ordered Ge0.375Si0.625 (space group R3m)
functional: optB88-vdW
remark: doubtful: it includes the strain energy of another functional's geometry
E_f: 0.0 eV/atom